DFT-PBEsol gives Pca2_1 Hf₀.₅Zr₀.₅O₂:(Y,Sc) with 3.12% Y and 3.12% Sc on the cation sublattice and 1.56% charge-compensating V_O on the O sublattice (stress-free, single Hf₁₅Zr₁₅YScO₆₃ special quasirandom structure, collective polarization reversal through the Pbcm intermediate with oxygen crossing the cation planes) (remark: not checked against measurements) a polarisation switching barrier of 150.3 meV per formula unit, a total energy change on polarization reversal with the dopant configuration frozen of 3.3 meV per formula unit and a P_s = ΔP/2 along the c axis of 66.4 μC/cm². r2SCAN-D4//PBE0-D3(BJ) predicts that gaseous TiH has a relative energy of the broken-symmetry doublet (quartet = 0) of 56.8 kJ mol⁻¹. r2SCAN+rVV10 predicts that the reaction O-H* + HfCl4 → O-HfCl3* + HCl at a full inhibitor layer of butylphosphonic acid (bound by BuPO3H2 + OH* → PC4H10O3* + H2O; 3.4 per nm²) on a-SiO₂ (4.1 OH/nm²) (lateral cell area: 1.45 nm²) (remark: not checked against measurements; one patch of a glass that a learned potential made; the separated products may be too high; the slab has a lower form) has an E(separated products) − E(separated reactants) of -0.07 eV. optB86b-vdW gives a two-layer vdW heterostructure stacked AbA CbC with MoSe₂ beneath MoSSe (Se-Mo-S from the bottom) (site order bottom to top, uppercase = anion, coherently strained layers) (remark: not checked against measurements) a calculated VBM–CBM gap of 1.27 eV. r2SCAN+rVV10 predicts that the reaction RuCp2 → C10H9Ru* + H* (by C-H scission; RuCp2 = bis(cyclopentadienyl)ruthenium) on clean Ru(0001) surface (lateral cell area: 1.01 nm²) (remark: not checked against measurements) has a ΔE, separated reactants → adsorbed products of -2.67 eV. r2SCAN with a full core hole gives an O atom (of a hydroxyl; neighbours Ga at 1.90 Å (which has 4 O), In at 2.29 Å (5 O); H at 0.985 Å; 0.98 Å from the defect) at interstitial H (charge +1; as a hydroxyl; nearest metals Ga at 2.4 Å, Zn at 2.5 Å, In at 2.7 Å, Ga at 2.8 Å and In at 3.1 Å) in amorphous InGaZnO₄ (spectral broadening 1 eV, measured ZnO peak used as the energy calibration standard) (remark: such values missed their lab check; a learned potential made the glass) a X-ray absorption onset E_onset at the O K edge (0.25 Mb criterion) of 533.31 eV, a centre of gravity of the oxygen K-edge X-ray absorption spectrum over 528–548 eV of 539.31 eV, a X-ray absorption peak energy E_p (O K edge, 1st of 2 peaks) of 534.7 eV and a position of the 2nd of 2 oxygen K-edge absorption peaks of 538.5 eV. r2SCAN ΔSCF on HSE06 geometries predicts that a Hf atom (bonded to 6 O at 1.97 to 2.38 Å; 3.5 Å into the amorphous Hf0.5Zr0.5O2 from the SiO2/Hf0.5Zr0.5O2 interface nearest the channel's lower face) in a stack of Hf₀.₅Zr₀.₅O₂ on Si(001) with an interfacial SiO₂ layer (remark: atoms' shifts narrowly missed their lab check; one small model of the interface; a final state kept from drawing electrons into an empty level; the frozen core made Hf's shifts 21% too large in test molecules) has a ΔE_B(Hf 4f) referenced to the average line position inside the a-Hf₀.₅Zr₀.₅O₂ layer of 0.14 eV. PBE0-D3(BJ)//ωB97X-D3(BJ) predicts that the gas-phase ion-pair formation e⁻ + HfMeF → HfMe⁺ + F⁻ + e⁻ (remark: not checked against measurements; the spin-orbit correction may lower a closed shell slightly too much) has a thermochemical threshold at 0 K of 9.80 eV. transition-state theory on optB88-vdW//r2SCAN+rVV10 (no better than guessing on published processes) gives the initial uptake of tetrakis(dimethylamido)molybdenum after the inhibitor (dimethylamino)trimethylsilane (100 Pa; a full layer wherever it stays) on clean Mo(110) vs. a-Si₃N₄ bearing 4.3 NH₂/nm² and 4.3 NH/nm² (precursor gas at 10 Pa) (remark: r2SCAN+rVV10 missed its lab check on sticking probabilities; first steps on ideal surfaces, not a film's selectivity; one patch of a glass that a learned potential made; the reference surface relaxed to a lower form; the slab has a lower form; this approach missed its lab check on selectivity; uptake on Mo(110) may be too high) a log10 of the ratio of the uptake rate on Mo(110) to that on Si₃N₄ at 150 °C of -12.9, a log10 of the ratio of the uptake rate on Mo(110) to that on Si₃N₄ at 250 °C of -10.9 and a log10 of the ratio of the uptake rate on Mo(110) to that on Si₃N₄ at 350 °C of -9.5. rev-vdW-DF2 gives adsorbed IrCl(CO)₂ on the Si-terminated (011) facet of IrSi (axes chosen so that b < a < c) a closest Ir(ads)–Si(surf) contact of 2.27 Å, a shortest Ir-Ir bond length at the adsorbate/surface interface of 2.78 Å, a closest Cl(ads)–Si(surf) contact of 2.18 Å, a largest Ir-C bond length inside the adsorbate of 1.90 Å, a C–O bond length in the adsorbate of 1.15 Å and an Ir–Cl bond length in the adsorbate of 2.71 Å. r2SCAN+rVV10 predicts that H2 adsorbed on bare TiSi₂ (C54) (001) (lateral cell area: 1.57 nm²) (remark: the slab has a lower form) has a Δμ per cell on adsorption (positive for positive end outward) of 0.06 e Å, an adsorption-induced work function change of -0.08 eV, a ZPE correction to the adsorption energy of 0.12 eV and a harmonic adsorption entropy at 250 °C and 1 bar of -110 J/(mol K). optB86b-vdW predicts that an AbC AbC-stacked parallel SnSe₂-on-HfSe₂ heterobilayer (site order bottom to top, uppercase = anion, coherently strained layers) (remark: not checked against measurements; sensitive to the choice of valence shells) has a vertical distance between the nearest atomic planes of adjacent layers of 3.024 Å. rev-vdW-DF2 gives C2H5SH* on an otherwise adsorbate-free Ta(110) facet (coverage 0.81 per nm², reacted: split into C2H5S (on Ta) and H (on Ta), 1 S-H bond opened) (remark: the same calculation in r2SCAN+rVV10 missed its lab check; other products may be lower) an adsorption energy of the reacted state relative to the gas-phase molecule (negative if exothermic) of -4.11 eV. transition-state theory with Eckart tunneling on PW6B95-D3(BJ)//ωB97X-D3(BJ) gives the gas-phase formation of SiHCl₂OCH(CH₃)₂ and HCl from SiHCl₃ and CH₃CH(CH₃)OH by protonolysis (remark: the same calculation in ωB97M-V missed its lab check on rates) a log10 k_HPL at 100 °C (k in cm³/molecule/s) of -21.4, a log10 k_HPL at 200 °C (k in cm³/molecule/s) of -20.2, a log10 k_HPL at 300 °C (k in cm³/molecule/s) of -19.4 and a log10 k_HPL at 400 °C (k in cm³/molecule/s) of -18.8. r2SCAN-D4//PBE0-D3(BJ) predicts that the gas-phase reaction SbH2(tBu) → SbH + isobutane (remark: not checked against measurements; the products need a change of spin) has an enthalpy of activation at 298 K (one step) of 167.6 kJ mol⁻¹. rev-vdW-DF2 gives the reaction Ti(Cp)* → Ti(cyclo[CCHCHCHCH])* + H* on Si-terminated TiSi(210) (axes b < c < a) (remark: this method puts whole depositions too far uphill) an energy of reaction with all species adsorbed separately of 0.20 eV.